Within r²SCAN, IrSi in contact with diamond (111) is found to have a γ_int of 2.89 J m-2.
the tetragonal Nd2O2Te (103)/rhombohedral La2GeI2 (0001) interface was studied in r2SCAN+rVV10, where its ideal work of separation (W_sep) equals 0.31 J m-2, its shortest interfacial contact distance equals 3.30 Å and its interface dipole equals -0.27 eV.